formula, space group, system, method, remark, result
P1 Rh1 Zr1, #62, "Fe substituting for Rh, site fraction 1/8", hybrid DFT (HSE06), -, N(E) within ~0.4 eV of E_F 0.233 states/eV per atom
Mg1 Se4 Si1 Tl2(100) slab, #121, 7.9 Å thick, hybrid DFT (HSE06), -, avg. NN distance r_NN 2.553 angstrom; film thickness measured between the outermost atomic centers 6.657 angstrom; min. internuclear distance 2.260 angstrom
La2 N6 P2 Sr1, #2, -, DFT (r2SCAN), -, cell length a 5.833 angstrom; b-axis lattice constant 6.015 angstrom; cell parameter along the c axis 6.033 angstrom
N2 S1 Zr3, #194, "Br substituting for S, site fraction 1/6", PET-OMAD-S (machine-learned potential), -, substitution energy E_sub 2.00 eV
Cd1 Hg2 Mg1 Te4, #111, "Ga substituting for Cd, site fraction 1/4", DFT (PBEsol), -, substitution energy E_sub 0.85 eV
Bi1 Br1 Ca4 Te2(100) slab, #139, 6.3 Å thick, DFT (PBEsol), -, surface energy per unit area 0.34 J m⁻²
Ge3 Si13, #1, -, DFT (r2SCAN), -, cell length a 5.481 angstrom; b-axis lattice constant 6.712 angstrom; cell parameter along the c axis 10.25 angstrom
Fe1 Na1 O2, #7, "Mn substituting for Fe, site fraction 1/8", PBEsol+DMFT, -, maximum long-time d-shell magnetic moment in the paramagnetic phase 4.656 μ_B; max. instantaneous d moment 4.687 μ_B
theta-Al2Cu, -, "neutral Al on the Cu site, supercell of 24 atoms", AM05, -, N(E) within ~0.4 eV of E_F 0.310 states/eV per atom
Ag2 Se4 W1, #121, -, rVV10, doubtful, m_e* 0.62 m0
Au1 Cr1 Pt2, #123, "Cu substituting for Pt, site fraction 1/16", PET-OMat-S (machine-learned potential), -, substitution energy E_sub 0.29 eV
Al5 P4 Sb1, #44, -, DFT (PBEsol), -, average volume per atom 22.0 Å3/atom